Computed values

TaSe4 in No. 124 / vdW-DF-C09 / formation enthalpy: -0.53 eV atom⁻¹
Hf2CS2 in I4/mmm / PBE+D3(BJ) / formation enthalpy: -0.91 eV atom⁻¹